tetragonal ScK2H5 in P4/mmm by DFT (r2SCAN) (remark: doubtful) -> effective mass of electrons 1.11 m_e
orthorhombic I3F in Cmc2_1 by HSE06+D3 (remark: doubtful) -> effective mass of electrons 0.50 m_e
monoclinic Cd6S2SeTe3 in Cm by DFT (PBEsol) -> effective mass of electrons 0.05 m_e
monoclinic AlSbSe in P2_1/m by r2SCAN+D3(BJ) -> effective mass of electrons 0.60 m_e
tetragonal Y2OS2 in P4/nmm, lattice parameters set to Bi2OS2 values by HISS -> effective mass of electrons 0.41 m_e
BaAl2In2O7 in P63/m, at 4.5 GPa by HSEsol -> effective mass of electrons 0.37 m_e
monoclinic GaYAg2GeO6 in C2, P = 6 GPa by DFT (r2SCAN) -> effective mass of electrons 0.46 m_e
tetragonal HgZnSi2P4 in I-4 by SOGGA11 (remark: doubtful) -> effective mass of electrons 0.32 m_e